InZn<sub>2</sub>LiSeS<sub>3</sub> (P2/m) by HSE06+D3 → position of the strongest Raman peak above 50 cm⁻¹ (HSE06) 86 cm-1, HSE06-calculated scattering efficiency S of the strongest Raman band above 50 cm⁻¹ 1098.8 10⁻⁹ per cm and steradian, HSE06-calculated total Raman efficiency S<sub>tot</sub> for shifts above 50 cm⁻¹ without LO lines 2968.4 10⁻⁹ per cm and steradian, integrated intensity of the strongest Raman mode normalized to the total spectral area, calculated with HSE06 37 %, frequency of the highest optical mode at Γ calculated with the HSE06 hybrid functional, neglecting LO–TO splitting 448 cm-1
AlLaF<sub>6</sub> (R-3) by HSE06 (remark: with a line 65% as strong at 452 cm⁻¹) → position of the strongest Raman peak above 50 cm⁻¹ (HSE06) 172 cm-1